Within rev-vdW-DF2, EtOH adsorbed on bare NiSi(010), in the setting Pnma, whose b is the shortest axis (adsorbed as the whole molecule, 0.89 per square nanometre) (remark: not checked against measurements; the thin slab distorts; the surface is metastable, as it has a lower form) is found to have an adsorption energy (negative if bound) of -0.98 eV.
Within DD-RSH-CAM, Sr on In's site in zinc-blende InAs (F-43m) is found to have a distance from the Sr atom to its nearest neighbour, As (charge +1) of 2.94 Å, a displacement of the Sr atom from the lattice site (charge +1) of 1.30 Å, a distance from the Sr atom to its nearest neighbour, As (charge 0) of 2.87 Å, a displacement of the Sr atom from the lattice site (charge 0) of 1.08 Å, a distance from the Sr atom to its nearest neighbour, As (charge -1) of 2.89 Å and a displacement of the Sr atom from the lattice site (charge -1) of 0.96 Å.
the gas-phase dissociative electron attachment e⁻ + ZrCp(OH) → ZrCp⁻ + OH was studied in CCSD(T)//ωB97X-D3(BJ) (remark: not checked against measurements), where its thermochemical threshold energy at 0 K equals 4.92 eV.
CH3CH(CH3)CH(CH3)CH3 on Ru(10-11) was studied in optB88-vdW//rev-vdW-DF2 (remark: the same calculation in rev-vdW-DF2 missed its lab check on binding energies), where its harmonic free energy of adsorption at 10 Pa (200 °C) equals 0.26 eV, its harmonic free energy of adsorption at 10 Pa (300 °C) equals 0.50 eV and its harmonic free energy of adsorption at 10 Pa (400 °C) equals 0.74 eV.